Computed values

## Ta on Cu's site in amorphous Cu50Zr50, mean over sites
DFT-r2SCAN results
remark: a learned potential made the glass
magnetic moment of Ta: 0 μ_B
distance from Ta to its nearest neighbor: 2.54 angstrom